WAl (P-1), on the lattice of WPt; HSE12s; density of states within about 0.4 eV of the Fermi level: 0.394 states/eV per atom